Simulation summary

[r²SCAN] Ag4COTe6 [P-62m, no. 189]: DOS near EF (about ±0.4 eV) = 0.468 states/eV per atom
[rev-vdW-DF2] AsB3N2 [C2/m, no. 12]: DOS near EF (about ±0.4 eV) = 0.110 states/eV per atom
[GGA-PBE] NaNbOH3 [P-1], at 3 GPa: DOS near EF (about ±0.4 eV) = 0.159 states/eV per atom
[GGA-PBEsol] ordered NiGe0.125Si0.875 [Pm, no. 6], -2% equibiaxial strain in (100): DOS near EF (about ±0.4 eV) = 0.299 states/eV per atom, strain energy = 10.03 meV per atom, mean biaxial stress (tension positive) = -6.673 GPa
[GGA-PBE] Co3NiSi8 [Pmmm, no. 47], +3% axial strain in the [001] direction: DOS near EF (about ±0.4 eV) = 0.280 states/eV per atom, strain energy = 6.423 meV per atom, uniaxial stress σ (positive in tension) = 5.355 GPa
[GGA-PBE] Se10Ta3V [Pm, no. 6], P = 5 GPa: DOS near EF (about ±0.4 eV) = 0.443 states/eV per atom
[r²SCAN] Co2RhNiP2 [P-62m], at 15 GPa (remark: doubtful): DOS near EF (about ±0.4 eV) = 0.708 states/eV per atom
[r²SCAN+rVV10] Pd2Si [Pnnm], at 10 GPa: DOS near EF (about ±0.4 eV) = 0.400 states/eV per atom